First-principles data

Calculations on La3SeS2 [Immm] with r2SCAN+rVV10 yield an interband ε2 (0.5 eV) of 15, an interband ε2 (0.75 eV) of 6.6, an interband ε2 (1 eV) of 3.5, an interband ε2 (1.25 eV) of 2.2, an interband ε2 (1.5 eV) of 2.0 and an interband ε2 (2 eV) of 1.7.
Calculations on trigonal SrIr2O6 [P-31m] with r2SCAN shifted to the HSE06 gap yield a calculated onset above band gap of 0.02 eV, an onset of direct absorption at 10 per μm of 1.37 eV, a direct absorption at 589 nm of 48 per μm and an efficiency of an ideal solar cell 0.5 μm thick by direct absorption of 32.8 %.
With r²SCAN, we obtain for tetragonal CaSb2O4 [P4_2/mbc] an elastic constant (C11) of 48.4 GPa, an elastic constant (C12) of 45.9 GPa, an elastic constant (C13) of 19.5 GPa, an elastic constant (C33) of 96.4 GPa, an elastic constant (C44) of 19.0 GPa and an elastic constant (C66) of 46.0 GPa.
Calculations on orthorhombic Ac4CoBr5 [Immm] with r2SCAN+rVV10 yield a mean Bader charge (Co) of -2.18 e, a mean Bader charge (Ac) of 1.56 e and a mean Bader charge (Br) of -0.81 e.
With r2SCAN+rVV10, we obtain for COSCl2 [P21/c] a hole mass (at 3° from [101]) of 6.8 m_e, a hole mass (at 8° from [10−1]) of 11 m_e and a hole mass (along b) of 38 m_e.
With r2SCAN+rVV10, we obtain for triclinic C16H16N2O3S [P-1] a field gradient Vzz (S) of 20.5 ×10²¹ V/m², a field gradient's asymmetry (S) of 0.77, a quadrupole coupling size (S) of 34.4 MHz and a highest NQR line (S) of 18.8 MHz.
With r2SCAN+rVV10 shifted to the HSE06 gap, we obtain for CsRbCa2Sb2 [P4mm] a refractive index at 589 nm (across c) of 2.81 and a refractive index at 589 nm (along c) of 2.83.
Calculations on orthorhombic Ba3Ag3Ga8 [Immm] with r²SCAN yield an interband ε2 (3 eV) of 16 and an interband ε2 (5 eV) of 4.5.